First-principles data

We ran MS0 on Li4TaNbV2S8 (Imm2) (remark: doubtful: it includes the strain energy of another functional's geometry) and found that its heat of formation is -1.3 eV per atom.
When Ba3Rh3CuIr2Sn6 (F222) is calculated with r2SCAN+SOC (remark: doubtful: it includes the strain energy of another functional's geometry), the heat of formation is -0.5 eV per atom.
When Sc2AsS (R-3m) is calculated with r2SCAN, the heat of formation is -1.9 eV per atom.
We ran HSE06 on Cs2Pb2I3Br3 (Pmc21) and found that its heat of formation is -1.3 eV per atom.
When a two-dimensional structure of Bi2Sb4SeTe8 (Cm) (1 layer) is calculated with rev-vdW-DF2, the heat of formation is -0.1 eV per atom.
We ran PET-OMat-S (machine-learned potential) on CaMnRhP2 (I-4m2) and found that its heat of formation is -0.9 eV per atom.
When Ta8Nb3 (C2/m) is calculated with HSE06 (remark: doubtful: it includes the strain energy of another functional's geometry), the heat of formation is 0.0 eV per atom.
When ScNi2Ge2 (I4/mmm) is calculated with vdW-DF-C09 (remark: doubtful: it includes the strain energy of another functional's geometry), the heat of formation is -0.6 eV per atom.
When IrPtSi (F-43m) is calculated with OFR2 (remark: doubtful: it includes the strain energy of another functional's geometry), the heat of formation is -0.7 eV per atom.
We ran r2SCAN on CdPbAsSb (I212121) and found that its heat of formation is 0.0 eV per atom.
Measurements on V2B3 (Cmcm) find a formation enthalpy of -345.18 kJ/mol (298 K). When V2B3 (Cmcm) is calculated with SCAN (remark: doubtful: it includes the strain energy of another functional's geometry), the heat of formation is -0.8 eV per atom.
When Ti2MoWGe4Si4 (C222) is calculated with vdW-DF3-opt2, the heat of formation is -0.3 eV per atom.
We ran r2SCAN on NH4At (P-43m) and found that its heat of formation is -0.5 eV per atom.
We ran MS0 on MgIn2P2 (P63/mmc) (remark: doubtful: it includes the strain energy of another functional's geometry) and found that its heat of formation is -0.3 eV per atom.
When Zr2Ni4InGa (P-3m1) is calculated with HSE06 (remark: doubtful: it includes the strain energy of another functional's geometry), the heat of formation is -0.5 eV per atom.
We ran SCAN+rVV10 on Sc4Y4As4Bi3Sb (R3m) (remark: doubtful: it includes the strain energy of another functional's geometry) and found that its heat of formation is -1.3 eV per atom.
We ran BEEF-vdW on Ti5Zn2Al (I4/mmm) (remark: doubtful: it includes the strain energy of another functional's geometry) and found that its heat of formation is -0.2 eV per atom.
We ran PBEsol on lanthanum scandium oxide (LaScO3) (R3c) and found that its heat of formation is -3.6 eV per atom.
When Cs2GeBrCl4I (I4mm) is calculated with HSE06, the heat of formation is -1.4 eV per atom.
When Ir4Sb4SeS3 (R3) is calculated with vdW-DF-cx (remark: doubtful: it includes the strain energy of another functional's geometry), the heat of formation is -0.5 eV per atom.
When IrCoGa2 (P4/mmm) is calculated with PBEsol, the heat of formation is -0.4 eV per atom.
When Sn2GeSi (I212121) is calculated with PBEsol, the heat of formation is 0.1 eV per atom.
We ran r2SCAN+SOC on AgPd5InSb (I4mm) (remark: doubtful: it includes the strain energy of another functional's geometry) and found that its heat of formation is -0.3 eV per atom.
When MgCd3Zn2Te4S2 (Cm) is calculated with PET-OMat-S (machine-learned potential), the heat of formation is -0.6 eV per atom.
We ran TM on HfZr6N7 (I4/mmm) (remark: doubtful: it includes the strain energy of another functional's geometry) and found that its heat of formation is -1.9 eV per atom.
We ran MACE-MPA-0 (machine-learned potential) on Sr2LuNbO6 (P21/c) and found that its heat of formation is -3.3 eV per atom.
We ran HSE06 on BaCu2Se2 (Pnma) (remark: doubtful: it includes the strain energy of another functional's geometry) and found that its heat of formation is -1.1 eV per atom.
When In7N2PAs4 (Imm2) is calculated with rMS-RPBEl (remark: doubtful: it includes the strain energy of another functional's geometry), the heat of formation is 0.0 eV per atom.
When TaMo3Ge4Si4 (Pm) is calculated with vdW-DF-cx, the heat of formation is -0.3 eV per atom.
We ran r2SCAN on Cs2PbF2Cl2 (I4/mmm) and found that its heat of formation is -2.4 eV per atom.
We ran MS2 on Zr3Ir (Pm-3n) (remark: doubtful: it includes the strain energy of another functional's geometry) and found that its heat of formation is -0.4 eV per atom.
We ran rev-vdW-DF2 on SbAsSSe2 (Cm) and found that its heat of formation is -0.2 eV per atom.